Relaxed structures from a DFT study of S on Zn's site at the Zn core of the 30° Shockley partial in ZnS (F-43m)

They can include metastable forms and reference structures, such as a clean host or a free molecule. Learned potentials proposed many of the starting structures, and made any amorphous part.

The defect in the perfect supercell (S289Zn287, charge -2), relaxed in r2SCAN:
576
Lattice="19.8046 -18.672 0 19.8046 18.672 0 0 0 15.2456" pbc="T T T"
S 21.995 -13.22 -0.001
Zn 24.199 -12.444 0.001
S 24.177 -10.118 0.005
Zn 19.797 -9.336 0
Zn 26.389 -9.333 -0.001
S 19.791 -7.002 0.002
S 26.34 -7.009 0.021
Zn 15.403 -6.224 -0.001
Zn 21.997 -6.224 0.003
S 15.406 -3.891 0
S 22.002 -3.888 0.003
S 28.613 -3.908 0.003
Zn 17.607 -3.108 0.002
Zn 24.216 -3.12 0
S 11.01 -0.782 0
S 17.604 -0.776 0.001
S 24.204 -0.779 -0.001
Zn 13.209 0.005 0.001
Zn 19.805 0.008 0.001
S 6.592 2.319 0
S 13.204 2.33 0.004
S 19.8 2.341 0
Zn 8.794 3.091 0.003
Zn 15.4 3.13 0.001
S 8.763 5.404 0.007
S 15.393 5.451 0.006
Zn 10.966 6.18 0.017
Zn 17.581 6.254 -0.001
S 10.901 8.467 0.021
S 14.108 11.543 0.693
Zn 31.771 -6.259 1.784
Zn 18.695 -15.565 1.9
S 18.694 -13.227 1.903
S 25.287 -13.233 1.91
Zn 14.296 -12.457 1.899
Zn 20.895 -12.449 1.906
S 14.297 -10.119 1.901
S 20.886 -10.116 1.909
S 27.457 -10.131 1.918
Zn 16.497 -9.34 1.904
Zn 23.091 -9.336 1.911
Zn 29.67 -9.343 1.911
S 9.91 -7.006 1.9
S 16.498 -7.005 1.905
S 23.07 -7.003 1.918
Zn 12.108 -6.226 1.902
Zn 18.699 -6.223 1.907
Zn 25.279 -6.227 1.919
S 5.52 -3.89 1.901
S 12.11 -3.894 1.904
S 18.702 -3.889 1.907
S 25.299 -3.889 1.912
S 31.903 -3.915 1.863
Zn 34.105 -3.167 1.857
Zn 7.716 -3.114 1.903
Zn 14.309 -3.11 1.906
Zn 20.907 -3.11 1.907
Zn 27.524 -3.134 1.887
S 1.121 -0.761 1.899
S 7.71 -0.784 1.905
S 14.307 -0.78 1.908
S 20.901 -0.775 1.906
S 27.501 -0.785 1.902
S 34.105 -0.798 1.883
Zn 3.316 0.007 1.902
Zn 9.909 -0.005 1.908
Zn 16.506 0.007 1.907
Zn 23.107 -0.001 1.902
Zn 29.71 -0.019 1.887
Zn 36.294 -0.012 1.892
S 3.302 2.338 1.904
S 9.9 2.319 1.911
S 16.501 2.335 1.907
S 23.1 2.336 1.901
S 29.7 2.329 1.898
S 36.302 2.332 1.898
Zn 5.502 3.113 1.906
Zn 12.102 3.102 1.915
Zn 18.698 3.127 1.904
Zn 25.304 3.107 1.897
Zn 31.902 3.097 1.893
S 12.09 5.415 1.92
S 25.301 5.445 1.897
S 31.901 5.439 1.898
S 18.695 5.456 1.901
Zn 7.688 6.221 1.91
Zn 14.289 6.221 1.931
Zn 20.892 6.234 1.899
Zn 27.502 6.218 1.896
S 14.262 8.511 1.899
S 20.902 8.566 1.896
S 27.505 8.555 1.897
Zn 23.099 9.339 1.897
Zn 29.705 9.33 1.899
Zn 16.439 9.378 1.886
S 23.135 11.673 1.899
Zn 25.327 12.448 1.898
Zn 18.866 12.478 1.938
S 18.755 14.812 1.891
Zn 20.941 15.579 1.898
S 29.557 -7.028 1.969
S 16.726 11.698 1.974
Zn 15.357 12.417 3.738
S 19.8 -16.341 3.806
Zn 21.999 -15.563 3.809
S 15.395 -13.233 3.806
S 21.992 -13.229 3.812
Zn 17.594 -12.454 3.809
Zn 24.196 -12.448 3.815
S 10.999 -10.12 3.804
S 17.592 -10.118 3.811
S 24.178 -10.118 3.821
Zn 13.199 -9.342 3.806
Zn 19.794 -9.337 3.814
Zn 26.387 -9.335 3.823
S 13.204 -7.007 3.808
S 19.786 -7.003 3.817
S 26.339 -7.005 3.844
Zn 8.814 -6.226 3.806
Zn 15.402 -6.225 3.81
Zn 21.989 -6.222 3.821
S 8.815 -3.893 3.809
S 15.405 -3.892 3.812
S 21.997 -3.886 3.816
S 28.594 -3.892 3.816
S 35.207 -3.905 3.78
Zn 30.819 -3.152 3.77
Zn 4.421 -3.107 3.808
Zn 11.012 -3.113 3.811
Zn 17.606 -3.109 3.813
Zn 24.208 -3.114 3.813
S 4.414 -0.774 3.809
S 11.009 -0.784 3.815
S 17.603 -0.777 3.813
S 24.198 -0.776 3.811
S 30.802 -0.797 3.795
S 37.407 -0.785 3.796
Zn 6.612 0.005 3.811
Zn 13.209 -0.001 3.817
Zn 19.804 0.007 3.811
Zn 26.408 -0.009 3.802
Zn 33.003 -0.027 3.785
S 6.604 2.334 3.813
S 13.205 2.324 3.822
S 19.799 2.339 3.809
S 26.399 2.332 3.804
S 33.001 2.321 3.799
Zn 8.805 3.119 3.814
Zn 15.405 3.11 3.82
Zn 22 3.116 3.806
Zn 28.603 3.103 3.8
Zn 35.198 3.099 3.803
S 8.794 5.444 3.817
S 15.405 5.429 3.828
S 21.999 5.45 3.804
S 28.6 5.443 3.802
Zn 10.999 6.236 3.815
Zn 17.592 6.24 3.812
Zn 24.199 6.223 3.802
Zn 30.801 6.214 3.802
S 10.982 8.555 3.822
S 17.591 8.563 3.796
S 24.206 8.558 3.802
Zn 19.786 9.336 3.804
Zn 26.404 9.333 3.803
Zn 13.193 9.356 3.788
S 13.132 11.679 3.81
S 19.891 11.668 3.85
S 26.424 11.668 3.805
Zn 22.065 12.454 3.823
S 22.034 14.789 3.807
Zn 17.595 15.541 3.786
Zn 19.797 18.665 3.802
Zn 28.544 -6.232 3.862
Zn 18.695 -15.569 5.712
S 18.695 -13.231 5.714
S 25.3 -13.225 5.72
Zn 14.295 -12.458 5.711
Zn 20.896 -12.45 5.718
S 14.295 -10.12 5.713
S 20.889 -10.116 5.721
S 27.492 -10.111 5.727
Zn 16.495 -9.34 5.716
Zn 23.093 -9.334 5.727
Zn 29.705 -9.326 5.729
S 9.913 -7.007 5.711
S 16.494 -7.005 5.717
S 23.072 -7.001 5.731
S 29.676 -6.998 5.747
Zn 12.109 -6.226 5.714
Zn 18.694 -6.222 5.72
Zn 25.277 -6.22 5.747
Zn 31.897 -6.245 5.724
S 5.521 -3.889 5.713
S 12.111 -3.894 5.716
S 18.7 -3.888 5.72
S 25.294 -3.884 5.724
S 31.895 -3.896 5.703
Zn 7.716 -3.108 5.715
Zn 14.31 -3.111 5.719
Zn 20.904 -3.107 5.721
Zn 27.51 -3.117 5.719
Zn 34.098 -3.14 5.688
S 1.103 -0.78 5.707
S 7.713 -0.777 5.716
S 14.309 -0.782 5.722
S 20.899 -0.773 5.718
S 27.498 -0.776 5.712
S 34.103 -0.79 5.699
Zn 3.3 -0.001 5.712
Zn 9.911 0.008 5.718
Zn 16.508 0.002 5.722
Zn 23.104 0.002 5.715
Zn 29.71 -0.019 5.699
Zn 36.299 -0.018 5.703
S 3.3 2.333 5.714
S 9.905 2.336 5.721
S 16.506 2.329 5.726
S 23.098 2.338 5.713
S 29.7 2.327 5.704
S 36.303 2.325 5.708
Zn 5.501 3.117 5.717
Zn 12.106 3.126 5.723
Zn 18.702 3.12 5.718
Zn 25.302 3.109 5.709
Zn 31.902 3.096 5.703
S 12.099 5.449 5.726
S 18.701 5.449 5.716
S 25.3 5.445 5.708
S 31.9 5.438 5.708
Zn 7.701 6.234 5.723
Zn 14.299 6.243 5.721
Zn 20.898 6.226 5.714
Zn 27.501 6.219 5.707
S 14.292 8.564 5.712
S 20.907 8.556 5.709
S 27.506 8.555 5.708
Zn 16.489 9.345 5.705
Zn 23.102 9.332 5.71
Zn 29.705 9.33 5.71
S 16.491 11.674 5.684
S 23.148 11.666 5.725
Zn 18.685 12.44 5.7
Zn 25.335 12.449 5.716
S 18.708 14.78 5.699
Zn 20.902 15.553 5.705
S 19.803 -16.34 7.616
Zn 22.003 -15.56 7.62
S 15.396 -13.232 7.616
S 22 -13.226 7.622
Zn 17.595 -12.454 7.619
Zn 24.205 -12.441 7.627
S 10.999 -10.119 7.615
S 17.592 -10.118 7.621
S 24.196 -10.11 7.629
Zn 13.198 -9.341 7.618
Zn 19.793 -9.336 7.625
Zn 26.408 -9.326 7.639
S 13.204 -7.006 7.62
S 19.783 -7.002 7.626
S 26.388 -6.995 7.637
Zn 8.821 -6.224 7.618
Zn 15.402 -6.224 7.623
Zn 21.984 -6.218 7.632
S 8.818 -3.891 7.619
S 15.406 -3.892 7.625
S 21.996 -3.884 7.627
S 28.597 -3.885 7.624
S 35.205 -3.893 7.6
Zn 4.408 -3.111 7.614
Zn 11.015 -3.108 7.621
Zn 17.607 -3.108 7.627
Zn 24.206 -3.108 7.63
Zn 30.814 -3.129 7.623
S 4.409 -0.777 7.616
S 11.011 -0.777 7.623
S 17.605 -0.777 7.629
S 24.198 -0.771 7.622
S 30.8 -0.779 7.608
S 37.409 -0.782 7.611
Zn 6.608 0.006 7.62
Zn 13.21 0.009 7.625
Zn 19.805 0.007 7.627
Zn 26.407 -0.004 7.62
Zn 33.003 -0.019 7.608
S 6.605 2.337 7.622
S 13.205 2.337 7.628
S 19.801 2.339 7.626
S 26.399 2.336 7.615
S 33.002 2.327 7.61
Zn 8.806 3.126 7.626
Zn 15.404 3.125 7.627
Zn 22.002 3.114 7.622
Zn 28.603 3.104 7.609
Zn 35.2 3.099 7.614
S 15.4 5.449 7.629
S 22.002 5.446 7.62
S 28.6 5.444 7.612
S 8.8 5.452 7.629
Zn 11.005 6.247 7.634
Zn 17.595 6.237 7.621
Zn 24.201 6.22 7.617
Zn 30.801 6.216 7.613
S 10.996 8.568 7.638
S 17.601 8.563 7.614
S 24.21 8.554 7.615
Zn 19.794 9.339 7.612
Zn 26.407 9.331 7.615
Zn 13.205 9.355 7.629
S 13.192 11.678 7.625
S 19.819 11.672 7.601
S 26.433 11.666 7.617
Zn 15.391 12.434 7.6
Zn 22.01 12.447 7.609
S 22.018 14.783 7.609
Zn 17.593 15.547 7.607
Zn 19.799 18.665 7.614
Zn 28.61 -6.226 7.664
Zn 18.698 -15.565 9.522
S 18.697 -13.228 9.523
S 25.305 -13.221 9.531
Zn 14.296 -12.454 9.521
Zn 20.898 -12.448 9.527
S 14.297 -10.117 9.523
S 20.891 -10.114 9.528
S 27.503 -10.105 9.54
Zn 16.496 -9.338 9.526
Zn 23.097 -9.332 9.533
S 9.914 -7.006 9.524
S 16.496 -7.004 9.529
S 23.079 -6.999 9.53
S 29.709 -6.987 9.548
Zn 12.111 -6.225 9.526
Zn 18.696 -6.221 9.533
Zn 25.289 -6.221 9.539
S 5.52 -3.889 9.517
S 12.112 -3.892 9.527
S 18.702 -3.888 9.533
S 25.299 -3.884 9.53
S 31.9 -3.886 9.517
Zn 7.716 -3.108 9.522
Zn 14.31 -3.107 9.53
Zn 20.906 -3.107 9.535
Zn 27.52 -3.121 9.546
Zn 34.093 -3.131 9.52
S 1.109 -0.775 9.518
S 7.713 -0.776 9.524
S 14.308 -0.777 9.53
S 20.902 -0.772 9.532
S 27.5 -0.775 9.521
S 34.105 -0.778 9.513
Zn 3.306 0.003 9.522
Zn 9.911 0.009 9.528
Zn 16.507 0.012 9.533
Zn 23.108 0.001 9.532
Zn 29.708 -0.007 9.519
Zn 36.299 -0.012 9.519
S 3.305 2.337 9.525
S 9.906 2.336 9.53
S 16.501 2.342 9.536
S 23.101 2.337 9.528
S 29.699 2.338 9.514
S 36.306 2.332 9.519
Zn 5.506 3.121 9.529
Zn 12.105 3.131 9.534
Zn 18.7 3.126 9.531
Zn 25.305 3.107 9.525
Zn 31.901 3.103 9.516
S 25.303 5.444 9.523
S 31.901 5.444 9.518
S 12.099 5.452 9.54
S 18.697 5.455 9.531
Zn 7.708 6.243 9.54
Zn 14.298 6.249 9.536
Zn 20.896 6.229 9.524
Zn 27.503 6.217 9.521
S 14.297 8.562 9.531
S 20.906 8.56 9.518
S 27.508 8.554 9.521
Zn 23.102 9.334 9.518
Zn 29.707 9.33 9.522
Zn 16.484 9.354 9.521
S 16.525 11.679 9.493
S 23.136 11.668 9.503
Zn 18.706 12.449 9.505
Zn 25.327 12.449 9.515
S 18.718 14.787 9.51
Zn 20.909 15.559 9.515
Zn 29.72 -9.308 9.566
Zn 31.958 -6.245 9.608
S 19.806 -16.334 11.427
Zn 22.005 -15.557 11.43
S 15.398 -13.224 11.426
S 21.997 -13.225 11.431
Zn 17.597 -12.449 11.428
Zn 24.201 -12.442 11.436
S 11.001 -10.118 11.428
S 17.595 -10.114 11.431
S 24.187 -10.114 11.435
Zn 13.2 -9.341 11.43
Zn 19.797 -9.334 11.434
Zn 26.401 -9.324 11.448
S 13.205 -7.005 11.432
S 19.791 -7 11.436
S 26.37 -6.998 11.428
Zn 8.814 -6.225 11.427
Zn 15.403 -6.223 11.435
Zn 21.997 -6.221 11.439
S 8.816 -3.891 11.428
S 15.406 -3.89 11.435
S 22.001 -3.886 11.438
S 28.614 -3.888 11.429
S 35.223 -3.877 11.409
Zn 4.421 -3.106 11.422
Zn 11.013 -3.109 11.431
Zn 17.607 -3.106 11.438
Zn 24.215 -3.116 11.442
S 4.417 -0.773 11.426
S 11.011 -0.779 11.432
S 17.605 -0.774 11.438
S 24.204 -0.776 11.435
S 30.799 -0.767 11.412
S 37.419 -0.771 11.421
Zn 0.002 0.001 11.424
Zn 6.614 0.007 11.43
Zn 13.21 0.009 11.435
Zn 19.806 0.009 11.438
Zn 26.415 -0.011 11.436
Zn 32.997 -0.009 11.424
S 6.608 2.336 11.433
S 13.206 2.336 11.437
S 19.8 2.342 11.437
S 26.403 2.331 11.43
S 33.004 2.34 11.419
Zn 8.81 3.125 11.437
Zn 15.401 3.138 11.442
Zn 22.002 3.118 11.434
Zn 28.607 3.103 11.426
Zn 35.201 3.108 11.424
S 8.803 5.448 11.441
S 28.602 5.444 11.426
S 15.393 5.462 11.45
S 22 5.451 11.432
Zn 24.2 6.223 11.428
Zn 30.803 6.216 11.426
Zn 17.588 6.252 11.436
S 17.593 8.577 11.435
S 24.207 8.558 11.425
Zn 19.79 9.34 11.423
Zn 26.405 9.333 11.426
Zn 13.196 9.462 11.429
S 19.87 11.673 11.382
S 26.424 11.668 11.422
Zn 15.325 12.442 11.377
Zn 22.049 12.454 11.407
S 22.035 14.789 11.415
Zn 17.597 15.556 11.418
Zn 28.616 -6.24 11.484
Zn 30.859 -3.138 11.491
Zn 11.006 6.266 11.45
S 11.002 8.574 11.462
S 13.191 11.719 11.485
S 16.634 11.708 13.217
Zn 18.703 -15.555 13.331
S 18.699 -13.219 13.334
S 25.287 -13.237 13.341
Zn 14.297 -12.455 13.333
Zn 20.9 -12.444 13.337
S 14.298 -10.117 13.335
S 20.89 -10.112 13.339
S 27.46 -10.143 13.346
Zn 16.498 -9.338 13.338
Zn 23.097 -9.333 13.341
S 9.91 -7.006 13.334
S 16.499 -7.003 13.34
S 23.083 -7.001 13.342
S 29.619 -7.024 13.348
Zn 12.108 -6.225 13.337
Zn 18.7 -6.222 13.342
Zn 25.302 -6.232 13.343
S 5.522 -3.888 13.33
S 12.11 -3.892 13.337
S 18.703 -3.888 13.342
S 25.306 -3.892 13.343
S 31.925 -3.937 13.311
Zn 7.718 -3.11 13.334
Zn 14.309 -3.109 13.34
Zn 20.909 -3.109 13.344
Zn 27.536 -3.141 13.343
Zn 34.026 -3.117 13.287
S 1.12 -0.764 13.329
S 7.713 -0.78 13.336
S 14.307 -0.778 13.341
S 20.903 -0.774 13.342
S 27.508 -0.787 13.336
S 34.12 -0.752 13.318
Zn 3.315 0.005 13.332
Zn 9.913 0.004 13.338
Zn 16.506 0.011 13.342
Zn 23.109 -0.001 13.341
Zn 29.72 -0.019 13.328
Zn 36.306 0.006 13.323
S 3.301 2.336 13.335
S 9.907 2.329 13.341
S 16.502 2.339 13.343
S 23.102 2.336 13.338
S 29.702 2.332 13.33
S 36.311 2.349 13.328
Zn 5.502 3.11 13.338
Zn 12.108 3.126 13.343
Zn 18.698 3.13 13.341
Zn 25.306 3.107 13.335
Zn 31.904 3.1 13.33
S 25.302 5.445 13.334
S 31.903 5.443 13.332
S 18.695 5.459 13.341
Zn 7.688 6.219 13.345
Zn 20.892 6.236 13.336
Zn 27.503 6.218 13.332
S 14.281 8.6 13.343
S 20.902 8.568 13.333
S 27.506 8.555 13.332
Zn 23.099 9.338 13.33
Zn 29.705 9.331 13.333
S 23.138 11.673 13.321
Zn 25.329 12.45 13.328
Zn 18.802 12.471 13.283
S 18.753 14.808 13.314
Zn 20.939 15.574 13.323
Zn 29.665 -9.286 13.364
S 12.099 5.444 13.35
Zn 14.287 6.282 13.357
Zn 16.47 9.388 13.353
S 32.113 -7.027 14.803
Zn 30.854 -3.157 15.139
Zn 15.841 12.649 15.146
S 19.813 -16.315 15.239
Zn 22.012 -15.55 15.242
S 15.397 -13.228 15.239
Zn 17.596 -12.451 15.242
S 11 -10.119 15.239
S 17.594 -10.115 15.244
Zn 13.2 -9.341 15.241
S 13.204 -7.006 15.242
Zn 28.584 -6.271 15.214
Zn 8.813 -6.226 15.24
S 8.815 -3.893 15.241
S 35.295 -3.76 15.185
Zn 4.423 -3.11 15.238
Zn 11.012 -3.112 15.244
S 4.412 -0.778 15.24
S 30.8 -0.782 15.238
S 37.445 -0.719 15.232
Zn 0.029 0.027 15.236
Zn 6.609 -0.007 15.243
Zn 26.415 -0.014 15.238
Zn 32.998 -0.022 15.221
S 26.402 2.33 15.24
S 33.004 2.33 15.236
Zn 22.001 3.118 15.242
Zn 28.606 3.101 15.236
Zn 35.2 3.103 15.235
S 28.602 5.442 15.238
S 21.999 5.451 15.24
Zn 24.199 6.225 15.238
Zn 30.803 6.215 15.238
S 17.592 8.582 15.242
S 24.205 8.56 15.237
Zn 26.404 9.333 15.237
Zn 13.066 9.398 15.186
Zn 19.787 9.354 15.239
S 19.864 11.688 15.222
S 26.423 11.668 15.237
Zn 22.048 12.455 15.229
S 22.036 14.791 15.234
Zn 17.676 15.629 15.221
